First-principles data

Crystal; Symmetry; Case; Functional; Result; measured
monoclinic Sn3Ba2O8; No. 12; -; HSE06; V/N 16.1 Å^3/atom; -
monoclinic GaAlAsSb; No. 9; -; r2SCAN; V/N 25.8 Å^3/atom; -
tetragonal BiLa2O2; No. 139; +1.6% biaxial strain in the (001) plane, other dimensions held; HSE06; computed band gap Eg 0.00 eV; -
tetragonal AlSc2N3; No. 139; +1.5% uniaxial strain along [001]; PBEsol; "strain energy per atom 2.266 meV per atom; longitudinal stress in uniaxial tension (+) or compression (−) 4.710 GPa"; -
tetragonal AlN (aluminium nitride); No. 136; +1.5% uniaxial strain along [110]; HSE06; computed band gap Eg 5.16 eV; unstrained AlN (hexagonal, P63mc): band gap 6.28 eV (0 K)
cubic RbTaO3 (rubidium tantalate); No. 221; on the lattice of KTaO3; r2SCAN; computed band gap Eg 2.55 eV; -
rhombohedral Pb7Se4Te3; No. 160; -; PBEsol; V/N 30.5 Å^3/atom; -
monoclinic In4Tl2KRbTe4; No. 12; -; SevenNet-l3i5 (machine-learned potential); V/N 36.1 Å^3/atom; -